First-principles data

Q: What does r2SCAN + transition-state theory with a kT/h prefactor give for a regular O atom near the interface of Al2O3 on cation-terminated In0.5Ga0.5As(001) (0.5 Å into the amorphous Al2O3 from interface 1, the upper cation-terminated (001) face of In0.5Ga0.5As against Al2O3, total charge +1, reaction: H in a bond of the channel → H on the interface's O) (remark: one path at one site in one model; the bonds that change differ from those named; the products have a lower arrangement; not checked against measurements)?
A: The common logarithm of the zero-point-corrected back-reaction rate in s⁻¹ at 125 °C is 10.0 and the common logarithm of the zero-point-corrected back-reaction rate in s⁻¹ at 400 °C is 11.4.

Task: estimate the RPBE + transition-state theory with a kT/h prefactor result for a Ge DB backed by three O atoms near the Ge(001)/GeO2 interface (3.7 Å into the amorphous GeO2 from interface 2, total charge 0, reaction: Ge-H + HCl → Ge-Cl + H2) (remark: one path at one site in one model; an end point may not be fully relaxed; not checked against measurements).
Answer: common logarithm of the zero-point-corrected back-reaction rate in s⁻¹ at 125 °C -7.7 and common logarithm of the zero-point-corrected back-reaction rate in s⁻¹ at 400 °C 1.0

Q: What does r2SCAN + transition-state theory with a kT/h prefactor give for a Si dangling bond (backed by three Si, a centre of the Pb family) near the interface of SiO2 on Si(110) (0.9 Å into the Si from interface 1, total charge 0, reaction: Si• + H2S → Si-SH + H) (remark: one path at one site in one model; the bonds that change differ from those named; the released atom ends up bonded, not free; the products have a lower arrangement; not checked against measurements)?
A: The common logarithm of the zero-point-corrected back-reaction rate in s⁻¹ at 125 °C is 7.1 and the common logarithm of the zero-point-corrected back-reaction rate in s⁻¹ at 400 °C is 9.7.

Q: What does RPBE + transition-state theory with a kT/h prefactor give for O-vacancy defect near the interface of an amorphous Hf0.5Zr0.5O2 film on amorphous SiO2 (0.3 Å into the amorphous Hf0.5Zr0.5O2 from interface 1, total charge 0, reaction: the O vacancy + H2 → 2 H on its cations) (remark: one path at one site in one model; the H2 is bound to the site; not checked against measurements)?
A: The common logarithm of the zero-point-corrected back-reaction rate in s⁻¹ at 125 °C is -0.1 and the common logarithm of the zero-point-corrected back-reaction rate in s⁻¹ at 400 °C is 5.4.

Q: What does HSE06 + transition-state theory with a kT/h prefactor give for a Si dangling bond with back-bonds to two Si and one O near the interface between SiO2 and Si0.75Ge0.25(001) pseudomorphic to Si (0.7 Å into the Si0.75Ge0.25 from interface 2, total charge 0, reaction: Si• + H2O → Si-OH + H) (remark: one path at one site in one model; the bonds that change differ from those named; the released atom ends up bonded, not free; an end point may not be fully relaxed; only one step of a longer route, starting from an intermediate; not checked against measurements)?
A: The common logarithm of the zero-point-corrected back-reaction rate in s⁻¹ at 125 °C is 1.1 and the common logarithm of the zero-point-corrected back-reaction rate in s⁻¹ at 400 °C is 6.2.

Q: What does r2SCAN + transition-state theory with a kT/h prefactor give for a Si dangling bond (backed by three C) near the interface of nitrided SiO2 on the polar faces of 4H-SiC (0.7 Å into the 4H-SiC from interface 1, the Si face, (0001), of 4H-SiC against nitrided SiO2, total charge 0, reaction: Si-H + HF → Si-F + H2) (remark: one path at one site in one model; the products have a lower arrangement; not checked against measurements)?
A: The common logarithm of the zero-point-corrected back-reaction rate in s⁻¹ at 125 °C is -20.2 and the common logarithm of the zero-point-corrected back-reaction rate in s⁻¹ at 400 °C is -6.4.

Q: What does HSE06 + transition-state theory with a kT/h prefactor give for Si dangling-bond defect of the Si_2O≡Si type near the interface of HfO2 on Si(001) (0.4 Å into the Si from interface 1, the upper (001) face of Si against HfO2, total charge 0, reaction: Si-H + NH3 → Si-NH2 + H2) (remark: one path at one site in one model; the products have a lower arrangement; not checked against measurements)?
A: The common logarithm of the zero-point-corrected back-reaction rate in s⁻¹ at 125 °C is -6.8 and the common logarithm of the zero-point-corrected back-reaction rate in s⁻¹ at 400 °C is 1.5.

Task: estimate the RPBE + transition-state theory with a kT/h prefactor result for a Si dangling bond (backed by two Si and one Ge, a centre of the Pb family) near the interface of SiO2 on pseudomorphic Si0.5Ge0.5(001) with the in-plane lattice constant of Si (0.9 Å into the Si0.5Ge0.5 from interface 1, total charge 0, reaction: Si• + HCl → Si-Cl + H) (remark: one path at one site in one model; a route with other bond changes is lower; the released atom ends up bonded, not free; the products have a lower arrangement; not checked against measurements).
Answer: common logarithm of the zero-point-corrected back-reaction rate in s⁻¹ at 125 °C 2.8 and common logarithm of the zero-point-corrected back-reaction rate in s⁻¹ at 400 °C 7.1

Task: estimate the HISS + transition-state theory with a kT/h prefactor result for a Si₂Ge≡Ge• centre near the SiO2/relaxed Si0.25Ge0.75(001) interface (1.4 Å into the Si0.25Ge0.75 from interface 1, total charge +1, reaction: Ge-H → bare Ge + H in a nearby bond) (remark: one path at one site in one model; the same calculation in HSE06 missed its lab check).
Answer: common logarithm of the zero-point-corrected back-reaction rate in s⁻¹ at 125 °C 4.6 and common logarithm of the zero-point-corrected back-reaction rate in s⁻¹ at 400 °C 8.2

Q: What does r2SCAN + transition-state theory with a kT/h prefactor give for an N dangling bond bonded to three Ga in the HfO2/GaN(0001) interfacial region (1.2 Å into the GaN from interface 2, the N face, (000-1), of GaN against HfO2, total charge 0, reaction: N• + H2 → N-H + H) (remark: one path at one site in one model; the released atom ends up bonded, not free; the products have a lower arrangement; not checked against measurements)?
A: The common logarithm of the zero-point-corrected back-reaction rate in s⁻¹ at 125 °C is -12.2 and the common logarithm of the zero-point-corrected back-reaction rate in s⁻¹ at 400 °C is -1.7.

Task: estimate the r2SCAN + transition-state theory with a kT/h prefactor result for a regular Si-O bond near the interface of monoclinic HfO2(001) on amorphous SiO2 (0.6 Å into the amorphous SiO2 from interface 1, total charge 0, reaction: Si-O + HF → Si-F + H-O) (remark: one path at one site in one model; the bonds that change differ from those named; an end point may not be fully relaxed; the path dips below its end; not checked against measurements).
Answer: common logarithm of the zero-point-corrected back-reaction rate in s⁻¹ at 125 °C 0.6 and common logarithm of the zero-point-corrected back-reaction rate in s⁻¹ at 400 °C 5.9

Q: What does HISS + transition-state theory with a kT/h prefactor give for V_O near the HfSiO4/Si(001) interface (0.4 Å into the amorphous HfSiO4 from interface 1, the upper (001) face of Si against HfSiO4, total charge +2, reaction: H in the O vacancy + H on a nearby anion → the vacancy + H2) (remark: one path at one site in one model; not checked against measurements)?
A: The common logarithm of the zero-point-corrected back-reaction rate in s⁻¹ at 125 °C is 4.3 and the common logarithm of the zero-point-corrected back-reaction rate in s⁻¹ at 400 °C is 8.1.

Task: estimate the HISS + transition-state theory with a kT/h prefactor result for V_O near the interface of orthorhombic Hf0.5Zr0.5O2 with its (100) face on amorphous Al2O3 (1.3 Å into the amorphous Al2O3 from interface 1, total charge 0, reaction: the O vacancy + H2 → 2 H on its cations) (remark: one path at one site in one model; not checked against measurements).
Answer: common logarithm of the zero-point-corrected back-reaction rate in s⁻¹ at 125 °C -16.9 and common logarithm of the zero-point-corrected back-reaction rate in s⁻¹ at 400 °C -4.5